DFT results

According to DD-PBE0 on HSE06 geometries, F_O–Va_Zn in ZnO (zinc monoxide) (charge +1, spin 1, about Cs symmetry, nucleus: Zn with 4 O at 1.94 to 2.00 Å, 2.0 Å from the atom with the most spin, mean of 2 alike) (remark: the isotropic part lacks core polarization) has an a_iso(⁶⁷Zn) of -9.40 MHz and a ⁶⁷Zn dipolar hyperfine coupling T (A∥ = a_iso + 2T) of -0.93 MHz.